intermetallic TaRuFeAl (#216), neutral iron vacancy defect, 32-atom cell, from the pure elements / r2SCAN+rVV10 / E_form: 2.11 eV